Simulation summary

According to r2SCAN+rVV10, the (2 1 0) surface of rocksalt mercury telluride (Fm-3m, No. 225) (HgTe termination above HgTe) has a surface formation energy of 0.45 J m-2.

At the r2SCAN with HSE06 band edges level, Sr<sub>i</sub> in orthorhombic strontium thioaluminate (SrAl<sub>2</sub>S<sub>4</sub>) (Fddd, No. 70) (remark: further charges may be stable) shows a zero-phonon energy for hole capture at a centre of charge +1 of 3.58 eV, a Franck–Condon shift for hole capture at charge +1 of 0.34 eV, an average phonon energy ⟨ħω⟩ for hole trapping at a defect of charge +1 of 34 meV, a S (Huang–Rhys, lower bound) for h⁺ capture at q = +1 of 9.9, a classical barrier for nonradiative hole capture in charge state +1 of 7.71 eV and a luminescence band maximum for radiative capture of a hole by the defect with charge +1 of 3.24 eV.

At the r²SCAN level, an Al<sub>Y</sub>-O<sub>i</sub> pair in bixbyite yttria shows a metastable double donor level (1+/2+) above E<sub>v</sub> of -0.04 eV, a metastable donor level (0/1+) above E<sub>v</sub> of 0.39 eV, a metastable acceptor level (1−/0) above E<sub>v</sub> of 2.13 eV and a metastable double acceptor level (2−/1−) above E<sub>v</sub> of 1.05 eV.

According to r2SCAN+rVV10, tetragonal CuNiTe<sub>2</sub> (P-4m2, No. 115) has an energy of exfoliation of 30.3 meV/Å², a layer exfoliation energy (ΔE<sub>exf</sub>) of 108 meV/atom, a monolayer DOS at E<sub>F</sub> of 0.78 per eV per atom, a Φ<sub>monolayer</sub> of 4.92 eV and a vertical distance between the top and bottom atoms of a layer of 3.57 angstrom.

According to r²SCAN, the (10-10) surface of trigonal ScMgPd<sub>2</sub>Ga<sub>2</sub> (P-3m1, No. 164) (a half-occupied layer of PdGa termination above PdGa) has a vacuum work function of 4.47 eV.

According to HSE06, diffusion of interstitial Ag in diamond-cubic carbon (q=0, unpaired electrons: 3) (remark: If the spin changes on the way, to 1 unpaired electrons, the barrier in r2SCAN could be as low as 4.51 eV; If the spin changes on the way, to 1 unpaired electrons, the barrier in HSE06 could be as low as 4.36 eV) has a migration energy barrier for 3D percolation of 6.07 eV.

According to r²SCAN, a random alloy of RhGa0.233Mg0.767 (Pm-3m) has a formation energy from the elements of -0.59 eV/atom.

At the r2SCAN with HSE06 band edges level, F<sub>S</sub> in orthorhombic CaB<sub>4</sub>S<sub>7</sub> (Pmn2<sub>1</sub>, No. 31) (4b site (0.12, 0.33, 0.47), under growth conditions most favorable to the defect) shows a formation energy ΔE<sub>f</sub> with the Fermi level at the center of the bandgap of 1.46 eV.